Formula, Space group, Case, Method, Remark, Result
C2KNa, "Pnma, #62", "Sr incorporated on the K sublattice, 1 out of 8", DFT (PBEsol), -, computed width of the largest electronic gap close to E_F 3.420 eV; computed HOMO-LUMO gap 0.000 eV
AgBaSi, "P63/mmc, #194", -, PET-OMAD-S (machine-learned potential), -, lowest optical phonon frequency at Γ (imaginary shown as negative) 57.18 cm-1
Ti4RuAlN2, P-6m2, "(11-20) surface, 7.3 Å film", optPBE-vdW, -, density of electronic states g(E) within roughly 0.2 eV on either side of the Fermi level 0.736 states/eV per atom
Hg4Se3S, Pm, -, HSE06+D3(BJ), doubtful: it includes the strain energy of another functional's geometry, enthalpy of formation -0.2 eV/atom
Al5NiPt3, "P3m1, #156", "neutral antisite Al on the Ni sublattice, 36 atoms/cell", DFT (PBEsol), -, density of electronic states g(E) within roughly 0.4 eV on either side of the Fermi level 0.469 states/eV per atom
C4Mo3N2Ta3, "P2, #3", -, OFR2, doubtful: it includes the strain energy of another functional's geometry, enthalpy of formation -0.6 eV/atom
O8Sc2V3, "C2/m, #12", "N incorporated on the O sublattice (next to 1 Sc and 2 V), 1 out of 16", HSE06 hybrid DFT, -, total magnetization of the cell 9 Bohr magnetons; maximum spin magnetic moment on a single atom 1.608 Bohr magnetons
AgIn2Ni2, -, "(11-20) slab, thickness ~9 Å, Co replacing the outermost Ag atoms", r2SCAN meta-GGA, -, magnetic moment per atom 0.2 μ_B/atom
In2PdZr, "P4/mmm, #123", -, r²SCAN+D3(BJ), -, volume 19 Å³ per atom
BaCuSi(100) slab, "P4/nmm, #129", 4.2 Å thick film, r2SCAN meta-GGA, -, avg. NN distance r_NN 2.590 Å; geometric slab thickness excluding atomic radii 2.379 Å; shortest nearest-neighbor distance 2.285 Å
TaOCl2Br, C2/m, "neutral Br vacancy, 30-atom cell", r²SCAN+D3(BJ), -, average displacement of first-nearest-neighbor atoms away from the defect site 0.612 Å; largest displacement magnitude among host-lattice atoms 0.646 Å
AlMgScY, "F-43m, #216", -, DFT-LDA, -, density of electronic states g(E) within roughly 0.2 eV on either side of the Fermi level 0.671 states/eV per atom; Fermi-surface average of v_F 3.043 10⁵ m/s
BiGaGe2(110) slab, "I-42d, #122", 10.6 Å thick film, HSEsol, doubtful: it includes the strain energy of another functional's geometry, surface energy σ 0.7 J/m²
Cl2N2O4PdRb2, "Cmce, #64", "neutral Cu interstitial defect, 44 atoms/cell", RS-DDH, doubtful, computed width of the largest electronic gap close to E_F 2.166 eV
Al4Ga4N7P, "Cm, #8", "neutral Ga vacancy defect (site 2 of 4), 32 atoms/cell", DFT-LDA, "doubtful: the moment doesn't fit the electron count, so bands are partly filled on this k-mesh", computed width of the largest electronic gap close to E_F 0.648 eV; computed HOMO-LUMO gap 0.000 eV
Ba3PoSe2, "P-3m1, #164", -, PET-MAD-S 1.6+D3(BJ) (machine-learned potential), without LO-TO splitting, maximum zone-center phonon frequency (no LO-TO splitting) 150 cm-1
Fe3Si, P63/mmc, "(0001) surface, 4.1 Å film", rVV10, -, magnetic moment per atom 1.5 μ_B/atom
O4TiV, "I-4m2, #119", -, r2SCAN meta-GGA, -, "density of electronic states g(E) within roughly 0.4 eV on either side of the Fermi level 0.431 states/eV per atom; spin polarization P close to the Fermi level 99.06 %; maximum spin magnetic moment on a single atom 1.047 Bohr magnetons; E_mix (ref. TiO2 and VO2, both I41/amd) 31.82 meV/atom"
CaPS3, "R-3, #148", "free-standing 2D crystal, 2 layers thick", rVV10, -, electron effective mass 0.65 m0
Ag3Co2Cu(11-20) slab, "P3m1, #156", 5.4 Å thick film, DFT (PBEsol), -, avg. NN distance r_NN 2.437 Å; geometric slab thickness excluding atomic radii 4.345 Å; shortest nearest-neighbor distance 2.170 Å
TiV3C2P2, P3m1, "(11-20) surface, 4.6 Å film", r2SCAN meta-GGA, -, computed E_gap 0.0 eV
Li2TlMnBr6, P-1, "(100) surface, 5.2 Å film", HSEsol, -, magnetic moment per atom 0.4 μ_B/atom
IrPtGe2, P21/m, "(001) surface, 12.4 Å film", HSE06 hybrid DFT, -, density of electronic states g(E) within roughly 0.2 eV on either side of the Fermi level 0.282 states/eV per atom
As3Ca2CuPd4, "P-4m2, #115", -, DFT (PBEsol), -, density of electronic states g(E) within roughly 0.4 eV on either side of the Fermi level 0.491 states/eV per atom
Fe2O3, "R-3c, #167", "Sb incorporated on the Fe sublattice, 1 out of 16", r2SCAN meta-GGA, "doubtful: the cells may be in different spin or electronic states, so their differences needn't come from the stated change", energy of substitution -6.5 eV
Fr2Pd3Te4, "Fmmm, #69", -, r²SCANh+SOC, -, computed width of the largest electronic gap close to E_F 1.341 eV; computed HOMO-LUMO gap 1.341 eV
CoPSe(001) slab, "Pbca, #61", 11.1 Å thick film, WC, -, VBM depth below vacuum 4.8 eV
CoMnSiV, "F-43m, #216", -, LDA+SOC, -, magnetic moment per atom 0.2 μ_B/atom
C4Mo3Ta3(110) slab, "P4mm, #99", 6.6 Å thick film, DFT (PBEsol), -, electron work function 4.1 eV
Ag2Al2Zn3, "C2/m, #12", "Cd incorporated on the Al sublattice, 1 out of 8", r2SCAN meta-GGA, -, energy of substitution 0.1 eV
Ca2InMg3Zn, "P-1, #2", -, OFR2, doubtful: it includes the strain energy of another functional's geometry, enthalpy of formation -0.2 eV/atom
Ag2Ba4N, -, "(010) slab, around 12 Å in thickness, indices relative to the ordered structure's axes", DFT (PBEsol), -, density of electronic states g(E) within roughly 0.2 eV on either side of the Fermi level 0.868 states/eV per atom